First-principles data

ordered K0.5Li0.5ZnAs (space group #164) by r²SCAN => net moment 0.0 μB/atom
La2NiIrC4 (space group #25) by r2SCAN+rVV10 => net moment 0.0 μB/atom